Calculated properties

ordered SrAuGe0.5Si0.5 [P4mm, no. 99] | PBEsol | bulk modulus: 51 GPa
TaVPd2Si4 [P4/mmm] | PBEsol | bulk modulus: 190 GPa
BaZrV2O8 [P-3m1, no. 164] | BEEF-vdW | bulk modulus: 62 GPa
Sc2GeTe [P63/mmc, no. 194] | PBEsol | bulk modulus: 75 GPa
ordered Mg0.25Cd0.5Zn0.25Se [R3m, no. 160] | PBEsol | bulk modulus: 53 GPa
ordered Ge0.1Si0.9 [R3m, no. 160] | GFN1-xTB (tight binding) | bulk modulus: 83 GPa
SrPt2B2C [I4/mmm, no. 139] | PBEsol | bulk modulus: 185 GPa
Li2PbGeSeS3 [Cm] | PBEsol | bulk modulus: 42 GPa
ordered Ga0.75Al0.25Sb0.5P0.5 [Cmm2, no. 35] | PBEsol | bulk modulus: 65 GPa
ordered LaSb0.5As0.5 [R-3m, no. 166] | PBEsol | bulk modulus: 64 GPa
PtAuAgZn [P4mm] | PBEsol | bulk modulus: 165 GPa
MoPtGe [P21/m, no. 11] | r²SCAN | bulk modulus: 205 GPa
Mo4Sn3PbO16 [R3, no. 146] | PBEsol | bulk modulus: 21 GPa
GaVO4 [I41/a, no. 88] | PET-MAD-S 1.6 (machine-learned potential) | bulk modulus: 50 GPa
EuIrGe2 [R-3m, no. 166] | MACE-MPA-0 (machine-learned potential) | bulk modulus: 74 GPa
TiIrCoIn [F-43m, no. 216] | SevenNet-l3i5 (machine-learned potential) | bulk modulus: 171 GPa